Cd3HgSb4As4 [R3m]
functional: AM05
formation energy: 0.10 eV per atom

ordered Hf0.5Zr0.5Ir2Ga [Cmmm]
functional: SevenNet-l3i5 (machine-learned potential)
formation energy: -0.74 eV per atom

VCo3S4 [P-43m]
functional: DFT-LDA
remark: doubtful: it includes the strain energy of another functional's geometry
formation energy: -0.70 eV per atom

BiOF [P3m1]
functional: r²SCAN+D3(BJ)
formation energy: -1.65 eV per atom

HfSnSe4 [C2/m]
functional: rVV10
formation energy: -0.74 eV per atom

Sc3CuAl2 [P4/mmm]
functional: SevenNet-l3i5 (machine-learned potential)
formation energy: -0.42 eV per atom

ordered In0.5Ga0.5Te [P3m1]
functional: HSE06+D3(BJ)
formation energy: -0.36 eV per atom

CdAlAsSe [R3m]
functional: RPA@r²SCAN
formation energy: -0.70 eV per atom

Ca3NBi [P63/mmc]
functional: WC
remark: doubtful: it includes the strain energy of another functional's geometry
formation energy: -1.09 eV per atom

Cd2InN [R-3m]
functional: DFT-LDA
remark: doubtful: it includes the strain energy of another functional's geometry
formation energy: 0.32 eV per atom

Pb4Se2STe [Cmmm]
functional: rSCAN
remark: doubtful: it includes the strain energy of another functional's geometry
formation energy: -0.61 eV per atom

W2RhCuAl8 [P312]
functional: hybrid DFT (HSE06)
remark: doubtful: it includes the strain energy of another functional's geometry
formation energy: -0.16 eV per atom